DFT results

## hexagonal Al3Ni2Gd [P6/mmm, no. 191]
r²SCAN results
maximum local magnetic moment: 7.15 Bohr magnetons
unsigned degree of spin polarisation at E_F: 21 %

## LiCuSbO4 [P2/c]
r²SCAN results
formation energy: -1.45 eV/atom